Calculated properties

r²SCAN run on Ca3Y2Sb3O14 [C2/m] finished: volume = 13 Å^3/atom
r²SCAN run on tetragonal Y2RhIr [P4/mmm, tetragonal] finished: volume = 20 Å^3/atom
r²SCAN run on triclinic MgTiSiO5 [P1, triclinic] finished: volume = 11 Å^3/atom
r²SCAN run on rhombohedral Ca3TeO6 [R3, rhombohedral] finished: volume = 13 Å^3/atom
r²SCAN run on tetragonal Ba2AuZn7 [P-4m2, tetragonal] finished: volume = 22 Å^3/atom
r²SCAN run on tetragonal ScIn8 [I4/mmm, tetragonal] finished: volume = 25 Å^3/atom
r²SCAN run on HfTiPd2 [P21/m] finished: volume = 17 Å^3/atom
r²SCAN run on monoclinic Ra2Cu(OH)6 [P2_1/c, monoclinic] finished: volume = 12 Å^3/atom